First-principles data

[PET-OMAD-S (machine-learned potential)] ordered Sn0.5Ge0.5Se2 in P-42c: K0 = 22 GPa
[MACE-MPA-0 (machine-learned potential)] La2ScTe2S2 in I4/mmm: K0 = 62 GPa
[PET-OMat-S (machine-learned potential)] Rb2LiCrI6 in P-3m1: K0 = 8 GPa
[PBEsol] Ba4Sr3Ca2 in C2/m: K0 = 12 GPa
[PET-OMat-S (machine-learned potential)] Zr4Pt4Si3Ge in Pm: K0 = 176 GPa
[PET-OMAD-S (machine-learned potential)] Ge5Si in P31m: K0 = 70 GPa
[PET-OMat-S (machine-learned potential)] BaIrRhCu in R3m: K0 = 78 GPa
[PBEsol] AuCuIn in I4/mmm: K0 = 113 GPa
[PET-OMat-S (machine-learned potential)] ZrTi5NbBi in Amm2: K0 = 102 GPa
[PET-OMat-S (machine-learned potential)] HfPtSi in P21/m: K0 = 187 GPa
[PBEsol] V2Ni13 in P-1: K0 = 239 GPa
[PET-OMAD-S (machine-learned potential)] YAuGe in Cmc21: K0 = 99 GPa
[PBEsol] Y3CuAl3Ge2 in P-62m: K0 = 90 GPa
[MACE-MPA-0 (machine-learned potential)] Sc2NiCu6 in C2/m: K0 = 104 GPa
[EAM (force field)] Ag6Al in R-3: K0 = 99 GPa
[PBEsol] ScInMnSe3 in Cmcm (remark: not the ground state): K0 = 31 GPa